Computed values

Calculations on orthorhombic Cs3 O2 S2 Ta1 in Imm2 (at 2 GPa) with DFT-r2SCAN yield a distance from oxygen to the furthest atom in its first coordination sphere of 1.804 Å and a ΔV/V$_0$ of -13.60 %.

With DFT-r2SCAN, we obtain for orthorhombic KAuO$_2$ (potassium aurate) in Cmcm (+0.75% biaxial strain in the (001) plane) a distance from oxygen to the furthest atom in its first coordination sphere of 2.011 Å and a strain perpendicular to the (001) plane of -0.198 %.

Calculations on orthorhombic InVO$_4$ (indium vanadate) in Cmcm with DFT-HSE06 yield a distance from oxygen to the furthest atom in its first coordination sphere of 1.766 Å.

With DFT-r2SCAN, we obtain for KRbAg2O4 in Amm2 (at 10 GPa) a distance from oxygen to the furthest atom in its first coordination sphere of 1.990 Å and a ΔV/V$_0$ of -25.46 %.

With DFT-r2SCAN, we obtain for monoclinic Li$_2$PtO$_3$ (lithium platinate) in C2/m (at 15 GPa) a distance from oxygen to the furthest atom in its first coordination sphere of 2.064 Å and a ΔV/V$_0$ of -9.735 %.

Calculations on orthorhombic Bi2 O7 Sr2 in Imma (-2.4% uniaxial strain along [001]) with DFT-HSE06 yield a distance from oxygen to the furthest atom in its first coordination sphere of 2.133 Å and an average transverse strain of 0.596 %.

Calculations on Mg3ZnO4 in C2/m (+1.6% biaxial strain in the (010) plane) with DFT-r2SCAN yield a distance from oxygen to the furthest atom in its first coordination sphere of 2.164 Å and a strain perpendicular to the (010) plane of -0.766 %.

Calculations on orthorhombic CuCrO$_2$ (cuprous chromite) in Cmcm (at 6 GPa) with DFT-PBEsol yield a distance from oxygen to the furthest atom in its first coordination sphere of 1.952 Å and a ΔV/V$_0$ of -4.020 %.

Calculations on monoclinic AlNbO$_4$ (aluminum niobate) in P2/c (+1% biaxial strain in the (100) plane) with DFT-r2SCAN yield a distance from oxygen to the furthest atom in its first coordination sphere of 2.151 Å and a strain perpendicular to the (100) plane of -0.919 %.

Calculations on orthorhombic SZO in Pnma with DFT-r2SCAN yield a distance from oxygen to the furthest atom in its first coordination sphere of 2.103 Å.

With HSE06+D3, we obtain for monoclinic RuO$_4$ (ruthenium tetroxide) in C2/c (at 3 GPa) a distance from oxygen to the furthest atom in its first coordination sphere of 1.668 Å and a ΔV/V$_0$ of -15.91 %.

Calculations on orthorhombic O4 Si1 Sn1 in Cmmm (at 5 GPa) with DFT-r2SCAN yield a distance from oxygen to the furthest atom in its first coordination sphere of 2.268 Å and a ΔV/V$_0$ of -1.841 %.

Calculations on orthorhombic Mo1 O4 W1 in Cmmm (-1.5% uniaxial strain along [001]) with DFT-r2SCAN yield a distance from oxygen to the furthest atom in its first coordination sphere of 2.045 Å and an average transverse strain of 0.313 %.

Calculations on V3GaO8 in Cm (-1.2% uniaxial strain along [010]) with DFT-r2SCAN yield a distance from oxygen to the furthest atom in its first coordination sphere of 2.232 Å and an average transverse strain of 0.405 %.

Calculations on orthorhombic Hf1 O4 Sn1 in Cmmm (at 2.5 GPa) with DFT-r2SCAN yield a distance from oxygen to the furthest atom in its first coordination sphere of 2.072 Å and a ΔV/V$_0$ of -1.115 %.

With DFT-HSE06, we obtain for monoclinic BaNb$_2$O$_6$ (barium metaniobate) in C2/m (-0.8% uniaxial strain along [001]) a distance from oxygen to the furthest atom in its first coordination sphere of 2.186 Å and an average transverse strain of 0.141 %.

With DFT-r2SCAN, we obtain for AgMnO2 in C2/m (+2% biaxial strain in the (100) plane) (remark: not the ground state) a distance from oxygen to the furthest atom in its first coordination sphere of 2.245 Å and a strain perpendicular to the (100) plane of -2.484 %.

Calculations on triclinic Br1 C2 N1 O1 in P$\bar{1}$ (at 4.5 GPa) with HSE06+D3 yield a distance from oxygen to the furthest atom in its first coordination sphere of 1.193 Å and a ΔV/V$_0$ of -26.73 %.

Calculations on orthorhombic SnO$_2$ (tin dioxide) in Pbca (+1.5% biaxial strain in the (001) plane, other dimensions held) with DFT-HSE06 (remark: doubtful: two programs disagree under PBEsol) yield a distance from oxygen to the furthest atom in its first coordination sphere of 2.574 Å.

Calculations on monoclinic MgSiO$_3$ (magnesium metasilicate) in C2/m (+2.4% biaxial strain in the (001) plane) with DFT-r2SCAN yield a distance from oxygen to the furthest atom in its first coordination sphere of 1.715 Å and a strain perpendicular to the (001) plane of -0.781 %.

With DFT-r2SCAN, we obtain for orthorhombic BaZnO$_2$ (barium zincate) in Cmcm a distance from oxygen to the furthest atom in its first coordination sphere of 2.010 Å.

With DFT-r2SCAN, we obtain for beta-Ga2O3 in C2/m (+3% biaxial strain in the (010) plane) a distance from oxygen to the furthest atom in its first coordination sphere of 2.090 Å and a strain perpendicular to the (010) plane of -1.605 %.

Calculations on brookite titanium dioxide in Pbca with DFT-r2SCAN yield a distance from oxygen to the furthest atom in its first coordination sphere of 2.064 Å.

Calculations on orthorhombic Ca2 Mg1 O3 in Immm (at 3 GPa) with DFT-r2SCAN yield a distance from oxygen to the furthest atom in its first coordination sphere of 2.396 Å and a ΔV/V$_0$ of -2.230 %.